Formula, System, Theory, Lowest Wiberg bond order from In to F, Highest Wiberg bond order from In to F, Wiberg bond order from In to water
aqueous [InF4(H2O)2]⁻, "octahedral, singlet", ωB97M-V/SMD//B3LYP-D4 with no outer waters, 0.41, 0.42, 0.23